Simulation summary

HSE06@PBE run on 2H-SnS2 (P-3m1), -2.4% biaxial strain in the (0001) plane, other dimensions held finished: computed bandgap = 2.12 eV; vs observed: unstrained SnS2 (P-3m1): band gap 2.2 eV (298 K, direct)
DFT (PBE) run on Cd₃SeTe₂ (No. 156), -0.5% [11̄00] uniaxial strain finished: total energy per atom referenced to zero strain = 0.136 meV/atom, stress along the uniaxial loading direction (positive for tension) = -0.191 GPa
MS2 run on Li2TaNbO6 (R3) finished: computed smallest valence-to-conduction band gap at the same k-point = 3.714 eV
DFT (PBE) run on PtO₂ (No. 225) finished: volume per atom = 10.7 Å³ per atom
PBE+D3(BJ) run on FeB3N4 (P-6m2), at 0.5 GPa finished: volume per atom = 10.0 Å³ per atom
r2SCAN meta-GGA run on SnSb2Te4, sheet, +1.5% biaxial strain in its plane finished: E_vac − E_CBM = 4.43 eV
MACE-MPA-0 (machine-learned potential) run on In₂BP₃ (No. 156) finished: minimum optical phonon frequency ω_min at the Γ point (imaginary modes negative) = 48.72 cm^-1
PET-OMAD-S (machine-learned potential) run on Sr₂TiRuO₆ (No. 123), (001) biaxial strain, ε = +0.75% finished: volume per atom = 11.9 Å³ per atom